DFT results

compound; symmetry; method; heat of formation [eV atom⁻¹]
Ca4Cu3Zn2P5; P63/mmc; DFT (r2SCAN); -0.9